Within DFT-HSE06, Ge(111)/Y$_3$Ge$_5$(0001) heterointerface with Ga atoms occupying Ge sites (1.2×10¹⁴ per cm²) (remark: a coarse k-mesh; an idealized interface; the same calculation in r2SCAN failed its lab check) is found to have an n-type SBH modulation by the interfacial dopant, relative to the undoped contact of 0.18 eV.

C_Si at the CoSi$_2$(110)/Si(110) interface (0.8×10¹⁴ per cm²) was studied in DFT-r2SCAN (remark: another sort of site lies lower; an idealized interface; this method failed its lab check), where its n-type SBH modulation by the interfacial dopant, relative to the undoped contact equals 0.01 eV.